At the r2SCAN+rVV10 level, C₁₃H₉BrN₂O₂ (P2₁) shows an average volume per atom of 10.1 Å³ per atom. At the r2SCAN level, the cesium indium molybdenum oxide CsInMo₂O₈ (P-3m1) shows an average volume per atom of 20.2 Å³ per atom. At the r2SCAN level, intermetallic MoNi₆Zn (P4/mmm) shows an average volume per atom of 11.2 Å³ per atom. According to r2SCAN, intermetallic Zr₆TiIn₅ (P2/m) has an average volume per atom of 21.8 Å³ per atom. At the r2SCAN level, intermetallic PtCuAl (C2/m) shows an average volume per atom of 13.6 Å³ per atom. At the r2SCAN level, calcium selenate (CaSeO₄) (P6₄22) shows an average volume per atom of 16.4 Å³ per atom. According to r2SCAN+U, the lutetium nickel oxide Lu₃Ni₅O₁₂ (Ia-3d) has an average volume per atom of 11.0 Å³ per atom. According to r2SCAN, the hafnium zirconium nitride Hf₃ZrN₃ (I-43m) has an average volume per atom of 13.4 Å³ per atom. According to r2SCAN, the tungsten platinum silicide WPt₂Si₃ (Pmc2₁) has an average volume per atom of 14.7 Å³ per atom. According to r2SCAN, Ag₄CuTe₃Se₈ (C2/m) has an average volume per atom of 23.3 Å³ per atom. According to r2SCAN, the copper nickel selenide Cu₄NiSe₄ (I-42m) has an average volume per atom of 18.7 Å³ per atom. According to r2SCAN+rVV10, the cesium strontium calcium chloride Cs₂SrCaCl₆ (Fm-3m) has an average volume per atom of 33.1 Å³ per atom.